Calculated properties

- aqueous conversion of [Zn(C2HO4)(H2O)4]⁺ (octahedral, singlet, ligand bound by 2 carboxyl O, protonated at carboxyl O) to [Zn(C2HO4)(H2O)5]⁺ (octahedral, singlet, ligand bound by 1 carboxyl O, protonated at carboxyl O), balanced by liquid water; ligand, in any protonation state: oxalate: ωB97M-V/SMD//B3LYP-D4 with no outer waters (remark: not checked against measurements) standard Gibbs energy change at 25 °C 8.5 kJ mol⁻¹
- gaseous Cr(C6H6)(CO)3: PBE0-D3(BJ) permanent electric dipole moment 5.21 D, HOMO energy, E$_{HOMO}$ -6.16 eV, calculated frontier orbital energy gap 5.16 eV, ZPE 341.1 kJ mol⁻¹, standard molar entropy S°_m(298 K) 432 J/(mol K), calculated harmonic wavenumber of the strongest IR absorption band 2032 cm⁻¹
- hydroxylated monoclinic ZrO2(-111), with 4.5 bridging OH per nm², C atom (bonded to 2 H, C and S) of intact adsorbed EtSH, coverage 0.75 per nm²: HSE06 ΔSCF on r²SCAN+rVV10 geometries (remark: not checked against measurements; at best metastable, as a reacted form is lower) core-level C 1s binding-energy shift (relative to C bonded to 2 H, C and S in gaseous EtSH) -1.08 eV
- Cu (111), bare, reaction [C6H3N3]H* + RuO4 → [C6H3N3]ORuO2(OH)* at a full inhibitor layer of benzotriazole (bound by benzotriazole → C6H4N3* + ½ H2; 4.7 per nm²), supercell area 1.48 nm², p$_{gas}$ = 10 Pa: transition-state theory on rev-vdW-DF2//r²SCAN+rVV10 (remark: not checked against measurements; from a constrained structure, not a true saddle; the adsorbed precursor is ionized, so this holds only at about one per cell; with estimated vibrations) log₁₀ of the net reaction rate per surface site (s⁻¹) at 150 °C, side reactions ignored -1.6, log₁₀ of the net reaction rate per surface site (s⁻¹) at 250 °C, side reactions ignored -1.1, log₁₀ of the net reaction rate per surface site (s⁻¹) at 350 °C, side reactions ignored -1.0